Computed values

hexagonal NbC (space group P63/mmc) (NSP calculation) was studied in r2SCAN meta-GGA, where its shear modulus equals 204 GPa and its Young's modulus (Y) equals 502 GPa. As measured, NbC (B1, Fm-3m) has a shear modulus of 188 GPa (300 K). As measured, NbC (Fm-3m) has a Young's modulus of 580 GPa.
monoclinic BaIrO4 (space group Pm) was studied in r2SCAN meta-GGA, where its shear modulus equals 35 GPa and its Young's modulus (Y) equals 91 GPa.
Within r2SCAN meta-GGA, 2H-NbSe2 is found to have a shear modulus of 19 GPa and a Young's modulus (Y) of 48 GPa.
triclinic Cu7MgRh6O14 (space group P-1) was studied in r2SCAN meta-GGA, where its shear modulus equals 46 GPa and its Young's modulus (Y) equals 127 GPa.
orthorhombic MnP was studied in r2SCAN meta-GGA, where its shear modulus equals 115 GPa and its Young's modulus (Y) equals 254 GPa.
Within r2SCAN meta-GGA, L12 FeNi3 (space group Pm-3m) is found to have a shear modulus of 105 GPa and a Young's modulus (Y) of 270 GPa.
trigonal Nb6Mn6BeSi3As2 (space group P3) was studied in r2SCAN meta-GGA, where its shear modulus equals 108 GPa and its Young's modulus (Y) equals 263 GPa.
hexagonal Hf4Mo3Mn5 (space group P-6m2) was studied in r2SCAN meta-GGA, where its shear modulus equals 75 GPa and its Young's modulus (Y) equals 186 GPa.
tetragonal CrGeMoO6 (space group P-421m) was studied in r2SCAN+U, where its shear modulus equals 124 GPa and its Young's modulus (Y) equals 317 GPa.
hexagonal TiCrC2 (space group P63/mmc) (NSP calculation) was studied in r2SCAN meta-GGA, where its shear modulus equals 200 GPa and its Young's modulus (Y) equals 493 GPa.
ThCr2Si2-type BaCo2As2 was studied in r2SCAN meta-GGA, where its shear modulus equals 43 GPa and its Young's modulus (Y) equals 107 GPa.
Within r2SCAN meta-GGA, orthorhombic MnAl2 (space group Immm) is found to have a shear modulus of 80 GPa and a Young's modulus (Y) of 188 GPa.
Within r2SCAN+rVV10, LaMnRuO6 (space group P312) is found to have a shear modulus of 54 GPa and a Young's modulus (Y) of 146 GPa.
Within r2SCAN meta-GGA, cubic CoNi3Be4 (space group Im-3m) is found to have a shear modulus of 140 GPa and a Young's modulus (Y) of 343 GPa.
Within r2SCAN meta-GGA, NaIn2Bi (space group P4/mmm) is found to have a shear modulus of 9 GPa and a Young's modulus (Y) of 24 GPa.
Cr2Mn4GeSiC2 (space group I-42m) was studied in r2SCAN meta-GGA, where its shear modulus equals 53 GPa and its Young's modulus (Y) equals 141 GPa.
cubic RbRa4B3N6 (space group Im-3m) was studied in r2SCAN meta-GGA, where its shear modulus equals 27 GPa and its Young's modulus (Y) equals 72 GPa.
orthorhombic MgMn2Te3 (space group Cmc21) was studied in r2SCAN+rVV10, where its shear modulus equals 12 GPa and its Young's modulus (Y) equals 32 GPa.
orthorhombic BaMn2Ge4As3 (space group Amm2) was studied in r2SCAN meta-GGA, where its shear modulus equals 26 GPa and its Young's modulus (Y) equals 67 GPa.
Within r2SCAN meta-GGA, tetragonal Cu2MgSiTe4 (space group I-42m) is found to have a shear modulus of 23 GPa and a Young's modulus (Y) of 60 GPa.
tetragonal Mo4Co4Si7 (space group I4/mmm) was studied in r2SCAN meta-GGA, where its shear modulus equals 126.1 GPa and its Young's modulus (Y) equals 322 GPa.
Within r2SCAN+U, monoclinic Li9Fe6V(PO4)8 (space group Pm) is found to have a shear modulus of 52 GPa and a Young's modulus (Y) of 131 GPa.
hexagonal Ti6Cr6Ge3SiSb2 (space group P-6) was studied in r2SCAN meta-GGA, where its shear modulus equals 80 GPa and its Young's modulus (Y) equals 195 GPa.
tetragonal ordered P2SeS4 (space group I41/amd) was studied in r2SCAN meta-GGA, where its shear modulus equals 2 GPa and its Young's modulus (Y) equals 6 GPa.
rhombohedral Th2OsTe (space group R-3m) was studied in r2SCAN+rVV10, where its shear modulus equals 41 GPa and its Young's modulus (Y) equals 107 GPa.
Within r2SCAN+U, cubic FeO (space group Pm-3m) is found to have a shear modulus of 81 GPa and a Young's modulus (Y) of 209 GPa. In the lab, FeO (cubic, Fm-3m) shows a shear modulus of 46.8 GPa (single crystal, isotropic average, zero-pressure intercept of linear fit below 4.7 GPa, GHz ultrasonic interferometry).
monoclinic La6FeRu (space group P21/m) was studied in r2SCAN meta-GGA, where its shear modulus equals 14 GPa and its Young's modulus (Y) equals 37 GPa.
orthorhombic MgB2C6 (space group F222) was studied in r2SCAN meta-GGA, where its shear modulus equals 99 GPa and its Young's modulus (Y) equals 244 GPa.
Within r2SCAN meta-GGA, orthorhombic LiLu2TaO6 (space group Pmn21) is found to have a shear modulus of 64 GPa and a Young's modulus (Y) of 167 GPa.
Within r2SCAN meta-GGA, hexagonal ScCrC2 (space group P63/mmc) is found to have a shear modulus of 140 GPa and a Young's modulus (Y) of 338 GPa.
Within r2SCAN+rVV10, rhombohedral GdHBr (space group R3m) is found to have a shear modulus of 25 GPa and a Young's modulus (Y) of 65 GPa.
orthorhombic SrCr2O4 (space group Pnma) was studied in r2SCAN+U, where its shear modulus equals 109 GPa and its Young's modulus (Y) equals 273 GPa.